DFT results

According to r2SCAN+D3(BJ), Ba4RhAsCl2 (P2/m, monoclinic) has a highest zone-centre vibration of the computed cell of 159.5 cm⁻¹.